r2SCAN ΔSCF on r2SCAN+rVV10 geometries run on hydroxylated m-HfO2(-111) slab with 2.3 singly coordinated and 2.3 bridge-bonded OH groups per nm² of surface, surface Hf atom (bonded to 6 O and H; 1.6 Å below the adsorbate-free surface's top heavy atom) beside the adsorbed product of the step O-Hf(NMe2)3* → O-HfH(NMe2)2* + MeN=CH2 (earlier: Hf(NMe2)4 binds at O-H and loses NMe2 as HNMe2), coverage 0.76 per nm² (remark: its lab check passed, but had no case like this; its calibration, in a metal, may not carry over; the product may have lower forms; less sure for a transition metal in a compound) finished: Hf 4f7/2 XPS peak position on a binding-energy scale zeroed at the adsorbate-free surface's vacuum level and calibrated with one measured line = 21.33 eV
r2SCAN ΔSCF on r2SCAN+rVV10 geometries run on non-crystalline SiO2 carrying 4.1 OH per nm² of surface, Hf atom (in a molecule with no bond to the surface; bonded to O and 11 C) of intact adsorbed Hf(MeCp)2Me(OMe), coverage 0.69 per nm² (remark: its lab check passed, but had no case like this; one small patch, and a learned potential made the glass; the surface is metastable, as it has a lower form; its calibration, in a metal, may not carry over; less sure for a transition metal in a compound) finished: Hf 4f7/2 XPS peak position on a binding-energy scale zeroed at the adsorbate-free surface's vacuum level and calibrated with one measured line = 21.31 eV
HSE06 ΔSCF on r2SCAN+rVV10 geometries run on hydroxyl-terminated α-Al2O3(0001) at a bridging OH coverage of 15.3 nm⁻², Hf atom (in C3H9HfO3; bonded to 3 O, and to 3 O of the surface) of the adsorbed product of the step O-H* + Hf(OMe)4 → O-Hf(OMe)3* + MeOH, coverage 0.73 per nm² (remark: its lab check passed, but had no case like this; its calibration, in a metal, may not carry over; the product may have lower forms; less sure for a transition metal in a compound) finished: Hf 4f7/2 XPS peak position on a binding-energy scale zeroed at the adsorbate-free surface's vacuum level and calibrated with one measured line = 19.92 eV
HSE06 ΔSCF on r2SCAN+rVV10 geometries run on a-Si3N4 with 4.3 NH2 sites and 4.3 NH sites per nm² of surface, Hf atom (in C6H18HfN3; bonded to 3 N, and to 2 N of the surface) of the adsorbed product of the step N-H* + Hf(NMe2)4 → N-Hf(NMe2)3* + HNMe2, coverage 0.86 per nm² (remark: its lab check passed, but had no case like this; one small patch, and a learned potential made the glass; the surface is metastable, as it has a lower form; its calibration, in a metal, may not carry over; the product may have lower forms; less sure for a transition metal in a compound) finished: Hf 4f7/2 XPS peak position on a binding-energy scale zeroed at the adsorbate-free surface's vacuum level and calibrated with one measured line = 19.76 eV
HSE06 ΔSCF on r2SCAN+rVV10 geometries run on non-crystalline InGaZnO4 carrying 6.9 OH per nm² of surface, Hf atom (in C6H18HfN3; bonded to 3 N, and to 2 O of the surface) of the adsorbed product of the step O-H* + Hf(NMe2)4 → O-Hf(NMe2)3* + HNMe2, coverage 0.86 per nm² (remark: its lab check passed, but had no case like this; one small patch, and a learned potential made the glass; the surface is metastable, as it has a lower form; its calibration, in a metal, may not carry over; the product may have lower forms; less sure for a transition metal in a compound) finished: Hf 4f7/2 XPS peak position on a binding-energy scale zeroed at the adsorbate-free surface's vacuum level and calibrated with one measured line = 20.29 eV
r2SCAN ΔSCF on r2SCAN+rVV10 geometries run on clean Si(100)-p(2×2) with buckled dimers, Hf atom (in Cl2Hf; bonded to 2 Cl, and to 3 Si of the surface) of reacted HfCl4 (split into Cl2Hf (on Si) and 2 × Cl (on Si)), coverage 0.85 per nm² (remark: its lab check passed, but had no case like this; its calibration, in a metal, may not carry over; other products may be lower; less sure, as electrons probably drifted into a level that the hole pulls down; less sure for a transition metal in a compound) finished: Hf 4f7/2 XPS peak position on a binding-energy scale zeroed at the adsorbate-free surface's vacuum level and calibrated with one measured line = 21.02 eV
r2SCAN ΔSCF on r2SCAN+rVV10 geometries run on clean Cu(111), Hf atom (in Cl3Hf; bonded to 3 Cl, and to Cu of the surface) of the adsorbed product of the step HfCl4 → HfCl3* + Cl*, coverage 1.14 per nm² (remark: its lab check passed, but had no case like this; its calibration, in a metal, may not carry over; the product may have lower forms; less sure for a transition metal in a compound) finished: Hf 4f7/2 XPS peak position on a Fermi-referenced binding-energy scale calibrated with one measured line = 16.09 eV